At the r2SCAN+rVV10 level, pentahydrite (MgSO4·5H2O) shows a shear modulus of 19.2 GPa, a Young's modulus of 49.7 GPa, a Poisson ratio of 0.30, a density of 2.00 g/cm³, a hydrostatic bulk modulus of 40.1 GPa and a universal anisotropy index of 0.64. As measured, MgSO4·5H2O (P-1) has a density of 1.896 g/cm³ (pentahydrite).

According to r2SCAN meta-GGA, Ag4TeSe (Amm2) has a shear modulus of 11.5 GPa, a Young's modulus of 32.3 GPa, a Poisson ratio of 0.40, a density of 7.75 g/cm³, a hydrostatic bulk modulus of 51.3 GPa and a universal anisotropy index of 1.9.

According to r2SCAN meta-GGA, Sr2Mg3 (Fdd2) has a shear modulus of 10.0 GPa, a Young's modulus of 26.2 GPa, a Poisson ratio of 0.31, a density of 2.33 g/cm³, a hydrostatic bulk modulus of 22.4 GPa and a universal anisotropy index of 0.53.

According to r2SCAN+U, V(SeO3)2 (P21/c) has a shear modulus of 22.0 GPa, a Young's modulus of 53.7 GPa, a Poisson ratio of 0.22, a density of 3.75 g/cm³, a hydrostatic bulk modulus of 27.4 GPa and a universal anisotropy index of 5.0.

According to r2SCAN meta-GGA, Zr5NbRh4 (P4/mmm) has a shear modulus of 34.1 GPa, a Young's modulus of 95.5 GPa, a Poisson ratio of 0.40, a density of 8.79 g/cm³, a hydrostatic bulk modulus of 162 GPa and a universal anisotropy index of 2.6.

At the r2SCAN meta-GGA level, Sr2Pt4Ga3Sb (P-4m2) shows a shear modulus of 20.7 GPa, a Young's modulus of 58.2 GPa, a Poisson ratio of 0.41, a density of 10.4 g/cm³, a hydrostatic bulk modulus of 104 GPa and a universal anisotropy index of 4.3.

At the r2SCAN meta-GGA level, LiMo2SbO8 (C2/c) shows a shear modulus of 44.3 GPa, a Young's modulus of 108 GPa, a Poisson ratio of 0.22, a density of 5.09 g/cm³, a hydrostatic bulk modulus of 65.3 GPa and a universal anisotropy index of 0.16.

According to r2SCAN meta-GGA, Sc6TeSe5 (C2/m) has a shear modulus of 40.4 GPa, a Young's modulus of 104 GPa, a Poisson ratio of 0.29, a density of 5.16 g/cm³, a hydrostatic bulk modulus of 81.0 GPa and a universal anisotropy index of 2.0.

According to r2SCAN meta-GGA, Gd3Pd2 (P21/c) has a shear modulus of 18.4 GPa, a Young's modulus of 51.0 GPa, a Poisson ratio of 0.38, a density of 9.27 g/cm³, a hydrostatic bulk modulus of 71.6 GPa and a universal anisotropy index of 0.70.

According to r2SCAN meta-GGA, DyRh2Ge2 (I4/mmm) has a shear modulus of 71.7 GPa, a Young's modulus of 185 GPa, a Poisson ratio of 0.29, a density of 9.85 g/cm³, a hydrostatic bulk modulus of 148 GPa and a universal anisotropy index of 0.19.

According to r2SCAN meta-GGA, Y2FeRu3 (R-3m) has a shear modulus of 38.5 GPa, a Young's modulus of 107 GPa, a Poisson ratio of 0.38, a density of 8.53 g/cm³, a hydrostatic bulk modulus of 152 GPa and a universal anisotropy index of 0.49.

According to r2SCAN meta-GGA, SrNi3Ga2 (P6/mmm) has a shear modulus of 59.3 GPa, a Young's modulus of 151 GPa, a Poisson ratio of 0.27, a density of 7.14 g/cm³, a hydrostatic bulk modulus of 109 GPa and a universal anisotropy index of 0.10.